Computed values

In₄BP₅ (I4̄m2, no. 119)
functional: PBEsol
bulk modulus: 76 GPa

CsKSe (P4/nmm)
functional: SevenNet-0 (machine-learned potential)
bulk modulus: 14 GPa